First-principles data

We ran r2SCAN on the (1 2 0) In9Ir4Nd11 surface (Cmmm, no. 65) and found that its electron work function is 3.1 eV.

When a neutral Zr-site vacancy (VZr) in GeSbZr (P4/nmm, no. 129) is calculated with PBEsol, the net moment change per monovacancy (ΔM_vac) is 0.00 μ_B.

When the (1 1 0) Ga2Nd3Ni6 surface (Im-3m, no. 229) (no spin) is calculated with r2SCAN, the surface formation energy is 1.2 J m⁻².

When the (1 0 3) BCuHg2Se4 surface (I-4, no. 82) is calculated with r2SCAN, the surface formation energy is 0.3 J m⁻².

We ran r2SCAN on the (211) surface of Nb6PdPt (Pm-3) and found that its surface formation energy is 2.5 J m⁻².

We ran r²SCAN+rVV10 on BaKNbS4 (Pnma, no. 62) and found that its mass per unit volume is 3.30 g/cm³, its energy relative to the most stable decomposition products is -30 meV per atom and its cohesive energy per atom is 4.86 eV/atom.

When zircon gadolinium vanadate is calculated with HSE06 (on a learned potential's structures, which DFT didn't relax again where its forces were small, with any size correction from that potential's own relaxations, and in HSE06's lattice), the HSE06 migration barrier of interstitial Cu along the lowest-energy path is 0.087 eV.

When GaN2Sc (Pmc2_1, no. 26) is calculated with G0W0 from r²SCAN, the computed G0W0 band gap is 3.74 eV.